Formula	Case	Theory	Remark	Result
gaseous Co(CO)(NO)(NCMe)	name: (acetonitrile)(carbonyl)(nitrosyl)cobalt	r2SCAN-D4//ωB97X-D3(BJ)	not checked against measurements; the double hybrid and the other functionals disagree; the ion may have a lower form	adiabatic electron affinity (rearranged anion) 1.24 eV
gaseous WCp2	name: bis(cyclopentadienyl)tungsten	ωB97M-V//ωB97X-D3(BJ)	-	AEA 0.35 eV
gaseous Nb(NtBu)Cl	name: (tert-butylimido)chloroniobium	CCSD(T)//ωB97X-D3(BJ)	not checked against measurements; a ground state's spin is unsure	AEA 1.46 eV; first VDE of the corresponding monoanion 1.72 eV
gaseous Cu(nacnac)(C2H4)	name: (N,N'-dimethyl-2,4-pentanediiminato)(ethylene)copper	ωB97M-V//ωB97X-D3(BJ)	not checked against measurements; the ion is at best metastable	adiabatic electron affinity (rearranged anion) -0.65 eV; vertical detachment energy of the isomerized anion 1.53 eV
gaseous Fe(acac)	name: (acetylacetonato)iron	B2GP-PLYP-D3(BJ)//ωB97X-D3(BJ)	this method's mean absolute error is over its lab check's limit; a ground state's spin is unsure	AEA 0.45 eV
gaseous Cu(nacnac)(NCMe)	name: (acetonitrile)(N,N'-dimethyl-2,4-pentanediiminato)copper	PBE0-D3(BJ)//ωB97X-D3(BJ)	not checked against measurements; the ion may have a lower form; the ion is at best metastable; a dipole-bound anion wouldn't show in this basis	AEA -0.16 eV
gaseous PH2(hmds)	name: (bis(trimethylsilyl)amino)phosphine	PBE0-D3(BJ)//ωB97X-D3(BJ)	not checked against measurements; the ion is at best metastable	AEA (anion consists of loosely bound fragments) -0.35 eV; vertical detachment energy of the anion (weakly bound fragments) 2.20 eV
gaseous W(CO)5(PH3)	name: pentacarbonyl(phosphine)tungsten	B2GP-PLYP-D3(BJ)//ωB97X-D3(BJ)	not checked against measurements; another form is lower in this method	AEA (anion consists of loosely bound fragments) 0.43 eV; vertical detachment energy of the anion (weakly bound fragments) 2.11 eV
gaseous HfO	name: hafnium monoxide	ωB97M-V//ωB97X-D3(BJ)	includes a large, rough spin-orbit shift	AEA 0.52 eV
gaseous TiCl3(OEt)	name: trichloro(ethoxo)titanium	CCSD(T)//ωB97X-D3(BJ)	not checked against measurements; a large triples correction	AEA 2.04 eV; first VDE of the corresponding monoanion 2.61 eV
gaseous InCl3(CO)	name: carbonyltrichloroindium	PBE0-D3(BJ)//ωB97X-D3(BJ)	not checked against measurements; another form is lower in this method	AEA (anion consists of loosely bound fragments) 2.15 eV; vertical detachment energy of the anion (weakly bound fragments) 3.46 eV
gaseous Zr(OMe)4(SMe2)	name: (dimethyl sulfide)tetramethoxozirconium	PBE0-D3(BJ)//ωB97X-D3(BJ)	not checked against measurements; more diffuse functions might bind the anion more; the ion is at best metastable	AEA -0.50 eV; first VDE of the corresponding monoanion 0.29 eV
gaseous CuO2	name: copper dioxide	r2SCAN-D4//ωB97X-D3(BJ)	the double hybrid and the other functionals disagree; a ground state's spin is unsure	AEA 3.48 eV
gaseous Ta(O)H	name: hydridooxotantalum	r2SCAN-D4//ωB97X-D3(BJ)	not checked against measurements; a ground state's spin is unsure; lacks much of the ion's spin-orbit lowering	AEA 1.19 eV
gaseous GaCl2(NiPr2)	name: dichloro(diisopropylamido)gallium	ωB97M-V//ωB97X-D3(BJ)	not checked against measurements	AEA 1.15 eV; first VDE of the corresponding monoanion 2.34 eV
gaseous Co(C2Me2)	name: (2-butyne)cobalt	ωB97M-V//ωB97X-D3(BJ)	not checked against measurements; a ground state's spin is unsure	AEA 0.50 eV
gaseous TiH(vinyl)2	name: hydridodivinyltitanium	ωB97M-V//ωB97X-D3(BJ)	not checked against measurements	adiabatic electron affinity (rearranged anion) 0.64 eV
gaseous Mo(CO)3	name: tricarbonylmolybdenum	B2GP-PLYP-D3(BJ)//ωB97X-D3(BJ)	this method's mean absolute error is over its lab check's limit	AEA 1.33 eV
gaseous WOCl4(NCMe)	name: (acetonitrile)tetrachlorooxotungsten	ωB97M-V//ωB97X-D3(BJ)	not checked against measurements; the ion may have a lower form	AEA (anion consists of loosely bound fragments) 3.59 eV
gaseous MoCl2(NCMe)2	name: bis(acetonitrile)dichloromolybdenum	B2GP-PLYP-D3(BJ)//ωB97X-D3(BJ)	not checked against measurements; the ion may have a lower form	adiabatic electron affinity (rearranged anion) 2.04 eV
gaseous CrO2(NMe2)	name: (dimethylamido)dioxochromium	ωB97M-V//ωB97X-D3(BJ)	not checked against measurements	AEA 2.17 eV
gaseous Sc(OH)(OEt)	name: ethoxo(hydroxo)scandium	ωB97M-V//ωB97X-D3(BJ)	not checked against measurements	AEA 0.65 eV
gaseous AsMe2(OtBu)	name: (tert-butoxy)dimethylarsine	r2SCAN-D4//ωB97X-D3(BJ)	not checked against measurements; the ion is at best metastable	AEA -0.42 eV; first VDE of the corresponding monoanion 1.13 eV